We ran r2SCAN on an In atom (bonded to 5 O; to 6 O without the defect; 2.75 Å from the defect) at interstitial H (charge -1; as a hydroxyl; nearest metals Ga at 2.4 Å, Ga at 2.4 Å, In at 2.6 Å, In at 2.7 Å and In at 2.9 Å) in a-InGaZnO4 cooled at a rate of 3 × 10¹² K/s (remark: not checked against measurements; a learned potential made the glass; metals trap two of the electrons, and in HSE06 such forms are almost never as stable as charge +1; without the cell's charged background, about 0.2 eV higher per unit of positive charge; with the core hole its sign may differ) and found that its initial-state In 1s binding-energy shift (relative to its element's mean in the defect-free film) is -0.05 eV and its initial-state In 1s binding-energy shift (relative to the same atom without the defect) is 0.14 eV.